First-principles data

We ran r2SCAN on monoclinic NaCuRe2O8 [C2/m] and found that its distance to the next valence band is 1.02 eV.
When triclinic C6H24Cl6N3Sb [P-1] is calculated with r2SCAN+rVV10, the distance to the next valence band is 0.11 eV.
When monoclinic BeP2 (beryllium diphosphide) [C2/c] is calculated with r2SCAN, the distance to the next valence band is 0.00 eV.
When heidornite (Na2Ca3B5O8(SO4)2(OH)2Cl) is calculated with r2SCAN, the distance to the next valence band is 0.00 eV.
When tetragonal BaC4O4 (barium squarate) [I4/mcm] is calculated with r2SCAN, the distance to the next valence band is 0.13 eV.
When monoclinic Ag2Bi2PdO6 [C2/m] is calculated with r2SCAN, the distance to the next valence band is 0.33 eV.
When orthorhombic Ca5Si2Te2 [Cmce] is calculated with r2SCAN+rVV10, the distance to the next valence band is 0.00 eV.
We ran r2SCAN+rVV10 on tetragonal GaSb (gallium antimonide) [P42/mnm] and found that its distance to the next valence band is 0.00 eV.